Computed values

- CdZnSi2P4 (I-4), C on P's site: hybrid DFT (HSE06) (1+/1-) defect level above the top of the valence band 0.14 eV, (1+/1-) defect level below the bottom of the conduction band 1.99 eV
- hübnerite (manganese(II) tungstate), (110) facet, O termination above O: r²SCAN+U surface energy σ 0.9 J m-2
- baddeleyite (zirconium dioxide), Ca–Ga defect pair (Ca_{Zr}–Ga_{Zr}): hybrid DFT (HSE06) metastable (2-/3-) defect level above the top of the valence band 1.60 eV, metastable (2-/3-) defect level below the bottom of the conduction band 3.60 eV
- Ce3Al2I2 (C2/m), (20-1) facet, I termination above Ce: r²SCAN+rVV10 I surface-atom displacement along the outward normal, referenced to the slab center 0.09 angstrom
- ZnSnSbAs (Cc), (001) facet, half a plane of SbAs termination above ZnSn, from the bulk band edges: r²SCAN+rVV10 electron affinity χ 4.6 eV
- CaAl0.5Cr1.5O4 (Pnma), disordered solid solution: r²SCAN+U formation enthalpy -2.9 eV/atom
- Ba8Bi4OF2 (I4/mmm), (101) facet, half a plane of BaO termination above Ba, from the bulk band edges: r²SCAN+rVV10 electron affinity χ 1.9 eV
- Hf2NiP (P21/m): DFT (r2SCAN) NN Ni–P separation 2.28 angstrom, NN Hf–Ni separation 2.65 angstrom, NN Hf–P separation 2.68 angstrom